[DFT (PBE)] antiperovskite Cr3PtN: largest atomic moment = 1.64 μB, magnetisation = 0.22 T, size of the spin polarisation at Fermi level = 11 %, lead of parallel spins over the best other order = -97 meV per magnetic atom